DFT results

Compound; Symmetry; Case; Theory; Remark; Result
gas-phase silylation reaction SiH3Cl + SiH4 → Si2H6 + HCl; -; -; ωB97X-D3(BJ); -; "S(products) − S(reactants) at 298 K and 1 bar 4.7 J/(mol K); ZPE contribution to the enthalpy of reaction -4.7 kJ/mol"
gas-phase reaction PMe2(NHtBu) → PMe2 + NHtBu; -; -; ωB97M(2)//PBE0-D3(BJ); not checked against measurements; bond strength as the dissociation enthalpy at T = 298 K 325.4 kJ/mol
monoclinic (P21/c) Hf0.5Zr0.5O2 with La on 6.25% of the cation sites and compensating vacancies on 1.56% of the O sites; -; clamped to the polar phase's (111) plane at 0% biaxial strain, in its own lowest orientation, one quasi-random Hf15Zr15La2O63 cell; PBEsol; "not checked against measurements; the monoclinic phase is strongly distorted"; relative energy with respect to the ferroelectric Pca2_1 film 59.4 meV per formula unit
Al2Cu; I4/mcm; randomly distributed substitutional Al on Cu sites, 6.2 per 100 lattice sites, or 19% of the Cu sites, atoms at rest, averaged over directions; LDA + Kubo-Greenwood on PBEsol geometries; "not checked against measurements; the extrapolation to zero broadening is over 20% unsure; may be somewhat high, as the method gives the perfect crystal a resistivity too"; "residual resistivity ρ0 4.3 uOhm cm; specific residual resistivity of the defects ρ0/c 0.69 μΩ cm per % of sites"
gaseous nitrogen (N2); -; "N atom (bonded to N; one of 2 alike), isolated molecule"; r²SCAN ΔSCF on r²SCAN+rVV10 geometries; -; "vacuum-referenced N 1s core-level binding energy calibrated against one experimental peak 409.88 eV; N 1s binding energy shift relative to N bonded to 3 H in gas-phase NH3 4.36 eV; N 1s initial-state shift vs. N bound to 3 H in NH3(g) 3.33 eV; final-state effect on the N 1s core-electron binding energy shift from N bonded to 3 H in gaseous NH3 1.03 eV"
bare AlN(10-10); -; "band of the antisymmetric deformation of CH3 bonded to N (mixed with the umbrella of CH3 bonded to N; the lower in wavenumber of 2 such; 2 modes per cell) at the reacting site after the step SiMe3(NMe2) → SiMe3* + NMe2*, 0.9 nm² cell"; PBEsol; the product may have lower forms; harmonic band position averaged over modes with intensities as weights 1355 1/cm
perovskite compound SrSnO3; -; (111) film at 0% biaxial strain, space group Pnma, pseudocubic axes a ≤ b ≤ c; LDA; "the same calculation in r2SCAN+rVV10 missed its lab check; r2SCAN+rVV10 missed a lab check of how strain shifts anatase's soft mode"; "ω_soft (E ∥ a) 147 1/cm; soft-mode frequency along the b axis 158 1/cm; polar soft-mode frequency ωSM along c 158 1/cm; fraction of the a-axis ionic permittivity due to the soft mode 0.30; soft-mode fraction of the ionic dielectric constant along b 0.11; fraction of the c-axis ionic permittivity due to the soft mode 0.11"
clean Ru(0001); -; C atom (bonded to 2 H, C and S) of intact adsorbed BuSH, coverage 0.99 per nm²; r²SCAN ΔSCF on r²SCAN+rVV10 geometries; "not checked against measurements; at best metastable, as a reacted form is lower"; "core-level C 1s binding-energy shift (relative to C bonded to 2 H, C and S in gaseous BuSH, after adding the adsorbate-free surface's work function) -1.30 eV; initial-state part of the C 1s shift (relative to C bonded to 2 H, C and S in gaseous BuSH, after adding the adsorbate-free surface's work function) 1.48 eV; final-state (screening) part of the C 1s shift (relative to C bonded to 2 H, C and S in gaseous BuSH, after adding the adsorbate-free surface's work function) -2.78 eV"